First-principles data

Compound  Space group  Case  Theory  Result
WCrSi4C6  P3m1  (0001) plane strained biaxially by +0.8%  PBEsol  volume 11.0 Å³ per atom
NaSrSb (sodium strontium antimonide)  P6_3/mmc  -  r²SCAN  electron effective mass 0.13 electron masses
intermetallic CrIrGa  P3m1  -  r²SCAN  lattice constant a 4.284 Å; lattice constant c 5.310 Å; density 12.35 g/cm³; mean distance to the nearest neighbour 2.573 Å
Ba3SrZn3Br14 (barium strontium zinc bromide)  P31m  -  r²SCAN  electron effective mass 0.36 electron masses